Simulation summary

Formula  Space group  Theory  Remark  Result
AlBeSiPN2  Cc  r2SCAN  -  orientationally averaged effective hole mass (harmonic average) 0.849 mₑ; highest zone-center phonon frequency of the computed cell 762.9 cm⁻¹; energy relative to the composition-weighted average of BeAlSiN3 and BeAlSiP3 in their Cc forms 221.3 meV atom⁻¹
Sc2MgB6  P6/mmm  HSE06  -  formation enthalpy -0.7 eV per atom
Ag2Ti3In  P4/mmm  PBEsol  -  volume 17 Å^3/atom
Ba3Fe2S6  I4/mmm  HSE06  not the ground state  volume 26 Å^3/atom